First-principles data

[DFT-HSE06] Ir in place of Ni at the interface of NiSi(010) on Si(001), 1.69×10¹⁴ per cm² (remark: an idealized interface; the same calculation in r2SCAN failed its lab check): ΔE (substituting for Ni in NiSi atomic layer 2, relative to the main interface site) = 0.00 eV, E(Ni site, bulk NiSi) − E(main interface site) = 0.45 eV
[DFT-r2SCAN] NiSi0.5Ge0.5(010) contact on Si0.5Ge0.5(001) with Ga at the Ge or Si site of the interface, 1.62·10¹⁴ at./cm² (remark: an idealized interface; this method failed its lab check): E(Ge site, bulk Si0.5Ge0.5) − E(main interface site) = 0.88 eV, E(Si site, bulk Si0.5Ge0.5) − E(main interface site) = 0.85 eV, dopant energy when replacing silicon in the seventh atomic layer on the Si0.5Ge0.5 side, referenced to the principal interface site = 0.83 eV, energy on the Ge site in the third Si0.5Ge0.5 atomic layer relative to the main interface site = 0.65 eV, impurity energy on the Ge sublattice in the first atomic plane of Si0.5Ge0.5, referenced to the principal interfacial site = 0.30 eV, ΔE (substituting for Si in NiSi0.5Ge0.5 atomic layer 2, relative to the main interface site) = 0.28 eV
[DFT-r2SCAN] Er3Si5(0001)/Si(111) interface with As substituted for Si, 1.3·10¹⁴ at./cm² (remark: a lone dopant may differ; an idealized interface; this method failed its lab check): ΔE vs. main interface site (Si site, Si interior) = 0.79 eV, energy at the substitutional site in the sixth Si atomic layer relative to the main interface site = 0.77 eV, substitutional impurity energy in the third atomic plane of silicon, referenced to the principal interface site = 0.73 eV, energy on the substitutional site in the first atomic layer of Si relative to the main interface site = 0.20 eV, ΔE (substituting for Si in Er3Si5 atomic layer 2, relative to the main interface site) = 0.00 eV, E(Si site, bulk Er3Si5) − E(main interface site) = -0.57 eV
[DFT-r2SCAN] O as an interstitial at the interface of NiGe(001) on Ge(001), 1.03×10¹⁴ per cm² (remark: another sort of site lies lower; the contact is strongly strained; an idealized interface; this method failed its lab check): energy of an interstitial in Ge away from the interface, relative to the main interface site = 0.98 eV, interstitial site energy at the interface, referenced to the main interface site = 0.00 eV, E(Ni site, bulk NiGe) − E(main interface site) = 1.71 eV, energy of an interstitial in bulk NiGe relative to the main interface site = 2.15 eV
[DFT-r2SCAN] substitutional Be on Ge or Si sites at the Ge/Si(111) interface, 1.95·10¹⁴ at./cm²: ΔE vs. main interface site (Si site, Si interior) = 1.15 eV, energy at the substitutional site in the sixth Si atomic layer relative to the main interface site = 1.13 eV, substitutional impurity energy in the third atomic plane of silicon, referenced to the principal interface site = 1.02 eV, energy for Si-site substitution in the second atomic layer of Si with respect to the main interfacial site = 0.90 eV, energy on the substitutional site in the first atomic layer of Si relative to the main interface site = 0.68 eV, energy on the substitutional site in the first atomic layer of Ge relative to the main interface site = 0.19 eV
[DFT-r2SCAN] Pt in place of Ni at the interface of NiSi0.5Ge0.5(10-1) on Si0.5Ge0.5(111), 1.88×10¹⁴ per cm² (remark: an idealized interface; this method failed its lab check): E(Si site, bulk Si0.5Ge0.5) − E(main interface site) = 1.74 eV, interstitial site energy at the interface, referenced to the main interface site = -0.10 eV, ΔE (substituting for Ni in NiSi0.5Ge0.5 atomic layer 2, relative to the main interface site) = 0.00 eV, E(Ni site, bulk NiSi0.5Ge0.5) − E(main interface site) = 0.26 eV
[DFT-r2SCAN] Cd in place of Al, Ga or In at the interface of In0.5Al0.5P on In0.5Ga0.5P(001), 1.55×10¹⁴ per cm²: E(In site, bulk In0.5Ga0.5P) − E(main interface site) = 0.12 eV, E(Ga site, bulk In0.5Ga0.5P) − E(main interface site) = -0.03 eV, energy on the Ga site in the eighth atomic layer of In0.5Ga0.5P relative to the main interface site = -0.03 eV, impurity energy on the In sublattice in the fourth atomic plane of In0.5Ga0.5P, referenced to the principal interfacial site = 0.14 eV, impurity energy on the Ga sublattice in the fourth atomic plane of In0.5Ga0.5P, referenced to the principal interfacial site = 0.00 eV, ΔE (substituting for Ga in In0.5Ga0.5P atomic layer 2, relative to the main interface site) = 0.01 eV
[DFT-HSE06] Pt in place of Co at the interface of CoSi2(001) on Si0.5Ge0.5(001), 1.62×10¹⁴ per cm² (remark: the contact is strongly strained; an idealized interface; the same calculation in r2SCAN failed its lab check): energy on the Co site in the third CoSi2 atomic layer relative to the main interface site = 0.00 eV, E(Co site, bulk CoSi2) − E(main interface site) = -0.23 eV
[DFT-r2SCAN] As incorporated on the N sublattice at the Al0.25Ga0.75N-on-GaN(0001) interface, 2.85·10¹⁴ at./cm²: E(N site, bulk GaN) − E(main interface site) = 0.02 eV, ΔE (replacing N in GaN atomic layer 6, with respect to the main interface site) = 0.02 eV, impurity energy on the N sublattice in the fourth atomic plane of GaN, referenced to the principal interfacial site = 0.00 eV, ΔE (substituting for N in GaN atomic layer 2, relative to the main interface site) = 0.01 eV, impurity energy on the N sublattice in the first atomic plane of Al0.25Ga0.75N, referenced to the principal interfacial site = 0.12 eV, E(N site, bulk Al0.25Ga0.75N) − E(main interface site) = 0.37 eV
[DFT-HSE06] F_i at the C49-TiSi2(010)/Si0.5Ge0.5(001) interface, 1.62·10¹⁴ at./cm² (remark: another sort of site lies lower; an idealized interface; the same calculation in r2SCAN failed its lab check): energy of an interstitial in bulk Si0.5Ge0.5 relative to the main interface site = 1.82 eV, interstitial site energy at the interface, referenced to the main interface site = 0.00 eV, substitutional site energy on the Si site in the first atomic layer of C49-TiSi2, relative to the main interface site = -0.25 eV, E(interstitial, C49-TiSi2 interior) − E(main interface site) = 3.62 eV
[DFT-r2SCAN] Si(001)/CoSi2(001) heterointerface of the sevenfold type with Al atoms occupying Si sites, 1.69·10¹⁴ at./cm² (remark: another sort of site lies lower; the contact is strongly strained; an idealized interface; this method failed its lab check): ΔE vs. main interface site (Si site, Si interior) = 1.11 eV, substitutional impurity energy in the seventh atomic plane of silicon, referenced to the principal interface site = 1.05 eV, substitutional impurity energy in the third atomic plane of silicon, referenced to the principal interface site = 0.69 eV, energy on the substitutional site in the first atomic layer of Si relative to the main interface site = 0.37 eV, interstitial site energy at the interface, referenced to the main interface site = -0.58 eV, ΔE (substituting for Si in CoSi2 atomic layer 2, relative to the main interface site) = 0.00 eV
[DFT-HSE06] K interstitial at the rough Si(001)/SiO2 interface, 1.69·10¹⁴ at./cm² (remark: a nearly equal site gives another shift; energies inside the insulator are largely the cost of charging the slab; a lone dopant may differ; an idealized interface; this method failed its lab check): energy of an interstitial in Si away from the interface, relative to the main interface site = 4.59 eV, interstitial site energy at the interface, referenced to the main interface site = 0.00 eV
[DFT-r2SCAN] Fe in place of Ga or In at the interface of In0.5Ga0.5As on InP(001), 1.43×10¹⁴ per cm²: E(In site, bulk InP) − E(main interface site) = 0.04 eV, dopant energy when replacing indium in the seventh atomic layer on the InP side, referenced to the principal interface site = 0.04 eV, energy on the In site in the third InP atomic layer relative to the main interface site = 0.00 eV, impurity energy on the In sublattice in the first atomic plane of InP, referenced to the principal interfacial site = 0.02 eV, ΔE (substituting for Ga in In0.5Ga0.5As atomic layer 2, relative to the main interface site) = 0.06 eV, E(In site, bulk In0.5Ga0.5As) − E(main interface site) = 0.10 eV
[DFT-HSE06] N replacing Ge or Si at the interface between Si0.5Ge0.5 and the Si(111) substrate, 1.95·10¹⁴ at./cm² (remark: another sort of site lies lower; the alloy is an ordered stand-in): ΔE vs. main interface site (Si site, Si interior) = 0.18 eV, interstitial site energy at the interface, referenced to the main interface site = -0.20 eV, impurity energy on the Si sublattice in the first atomic plane of Si0.5Ge0.5, referenced to the principal interfacial site = 0.01 eV, impurity energy on the Ge sublattice in the first atomic plane of Si0.5Ge0.5, referenced to the principal interfacial site = 0.00 eV, E(Ge site, bulk Si0.5Ge0.5) − E(main interface site) = 0.30 eV
[DFT-r2SCAN] Sn in place of Si at the interface of WSi2(110) on Si(001), 1.12×10¹⁴ per cm² (remark: an idealized interface; this method failed its lab check): ΔE vs. main interface site (Si site, Si interior) = 0.48 eV, substitutional impurity energy in the seventh atomic plane of silicon, referenced to the principal interface site = 0.44 eV, substitutional impurity energy in the third atomic plane of silicon, referenced to the principal interface site = 0.24 eV, energy for Si-site substitution in the second atomic layer of Si with respect to the main interfacial site = 0.14 eV, impurity energy on the Si sublattice in the first atomic plane of WSi2, referenced to the principal interfacial site = 0.23 eV, energy on the substitutional site in the first atomic layer of Si relative to the main interface site = 0.00 eV
[DFT-HSE06] SiO2/Si0.5Ge0.5(001) heterojunction with an interfacial F interstitial, 1.62·10¹⁴ at./cm² (remark: another sort of site lies lower; energies inside the insulator are largely the cost of charging the slab; a lone dopant may differ; an idealized interface; this method failed its lab check): energy of an interstitial in bulk Si0.5Ge0.5 relative to the main interface site = 1.65 eV, interstitial site energy at the interface, referenced to the main interface site = 0.00 eV, energy difference between the O-substitutional interface site and the main interface site (former minus latter) = -0.30 eV